r2SCAN meta-GGA gives an O atom (neighbours Ga at 1.79 Å (which has 3 O), Ga at 1.82 Å (4 O), Zn at 2.08 Å (5 O); 3.11 Å from the defect) at an O vacancy with one H 2.2 Å away (charge 0; as H on metal; the missing O was bonded to 2 Ga and 1 Zn; the metals nearest to the vacant site are Ga at 1.8 Å, Ga at 2.0 Å, Zn at 2.4 Å, Ga at 3.1 Å and Ga at 3.1 Å) in amorphous ternary oxide containing gallium and zinc in a mole ratio of 5 to 1 (remark: not checked against measurements; a learned potential made the glass; this form is never the stable one in HSE06) an isotropic ¹⁷O hyperfine coupling of -11.1 MHz, a principal ¹⁷O hyperfine value (smallest in size) of 1.4 MHz, a principal ¹⁷O hyperfine value (middle in size) of 1.8 MHz and a principal ¹⁷O hyperfine value (largest in size) of -36.5 MHz.